Simulation summary

[optB88-vdW//rev-vdW-DF2] SiH3 adsorbed on Si-terminated C54-TiSi2(111) precovered with 1.7 C6H6 per nm², 1.82 nm² cell (remark: the same calculation in rev-vdW-DF2 missed its lab check on clean surfaces): formation energy (against SiH4(g) and H2(g)) = -0.42 eV
[r²SCAN+rVV10//rev-vdW-DF2] HCOO on Ru(0001) with 2.9 TMM nm⁻² preadsorbed, 1.02 nm² cell, tmm: trimethylenemethane (remark: the same calculation in rev-vdW-DF2 missed its lab check on clean surfaces): formation energy (against H2O(g), CH4(g) and H2(g)) = 0.93 eV, change in adsorption energy from the clean surface (positive if weaker) = 0.20 eV
[r2SCAN] extra O atom at an interstitial site near the amorphous HfO2/amorphous InGaZn4O7 interface, depth of 1.0 Å in amorphous InGaZn4O7 from interface 2, 2 O neighbor(s) in charge state +2, 2 Hf and 1 Zn neighbor(s) in charge state -2, EF = E_VBM of a-InGaZn4O7, referenced to molecular O2 (remark: one site in one model; not converged with the cell's size; its depth differs with its charge; not checked against measurements): formation energy (charge -1) = 1.97 eV
[rev-vdW-DF2] SiH3 adsorbate on Si-terminated CoSi2(111) bearing 9.0 Cl atoms nm⁻², surface cell area 1.12 nm² (remark: this method missed its lab check on clean surfaces; the layer rearranges into a higher form than its reference, and a lower one may exist; may include a further rebuilding of the surface): formation energy (against SiH4(g) and H2(g)) = 0.46 eV, change in adsorption energy from the clean surface (positive if weaker) = 1.34 eV
[RPBE//rev-vdW-DF2] (CH3)3CN adsorbate on the aluminum-terminated (110) face of Al3Ta already covered by 17.2 additional aluminum atoms per square nanometer, surface cell area 1.4 nm² (remark: the same calculation in rev-vdW-DF2 missed its lab check on clean surfaces): formation energy (against CH4(g), NH3(g) and H2(g)) = 2.99 eV, change in adsorption energy from the clean surface (positive if weaker) = -0.35 eV
[r²SCAN+rVV10//rev-vdW-DF2] atomic Co adsorbed on Al/Co-terminated CoAl(110) precovered with 6.6 Cl per nm², surface cell area 0.91 nm² (remark: the same calculation in rev-vdW-DF2 missed its lab check on clean surfaces; the energy of spin polarization is rev-vdW-DF2's; the slab's lower magnetic state isn't used): formation energy (against Co(s)) = 1.16 eV
[r2SCAN] V_O near the a-ZrO2/a-SiO2 interface, interface 2, depth 2.7 Å into a-SiO2, first shell of 2 Si, Fermi energy at the a-ZrO2 VBM, molecular O2 as reference (remark: one site in one model; not converged with the cell's size; not checked against measurements): formation energy (charge +2) = 1.55 eV, formation energy (charge +1) = 4.21 eV
[HISS] H_O (one H on an O site) in amorphous In-Sn-Zn oxide with In:Sn:Zn = 1:1:1, averaged over sites, Fermi level at EC, chemical potentials from ½O2 and ½H2 (remark: a learned potential made the glass; not checked against measurements; some of its traps are shallow in r2SCAN, and may ionise in a larger cell; at some sites another trap is over 1 eV lower): formation energy (charge -1) = 4.75 eV
[optB88-vdW//rev-vdW-DF2] CH2CCHC adsorbed on Ir(100) (remark: the same calculation in rev-vdW-DF2 missed its lab check): formation energy (against CH4(g) and H2(g)) = 3.64 eV
[r²SCAN+rVV10//rev-vdW-DF2] AlH(N(CH3)2) adsorption on Al/Ru-terminated RuAl(110) (remark: the same calculation in rev-vdW-DF2 missed its lab check; the slab's lower magnetic state isn't used): formation energy (against Al(s), CH4(g), NH3(g) and H2(g)) = -0.74 eV
[HSE06] fluorine substituting for oxygen in amorphous gallium zinc oxide with Ga:Zn = 1:2, O site, original bond lengths 1.85 Å (Ga) and 2.01, 2.01, 2.10 Å (Zn), Fermi energy at the CBM, relative to ½F2 and ½O2 (remark: a learned potential made the glass; not checked against measurements; one site in one model; may include the glass's own relaxation): formation energy (charge +1) = -0.05 eV, formation energy (charge -1) = -0.09 eV
[rev-vdW-DF2] NH2NH adsorbed on Mo(110) precovered with 3.6 PF3 per nm², 1.12 nm² cell (remark: this method missed its lab check on clean surfaces): formation energy (against NH3(g) and H2(g)) = -0.77 eV, change in adsorption energy from the clean surface (positive if weaker) = -0.39 eV